Calculated properties

Ca2CoNi3As4 in P-4m2, #115, neutral Co on the As site (site 1 of 3), 30-atom cell, from the pure elements by GGA-PBEsol -> defect formation enthalpy ΔH_f 1.40 eV
NiAgCu2Al6 in Cm, #8, neutral missing Al atom (site 4 of 6), 30-atom cell, from the pure elements by vdW-DF2 (remark: doubtful: it includes the strain energy of another functional's geometry) -> defect formation enthalpy ΔH_f -0.21 eV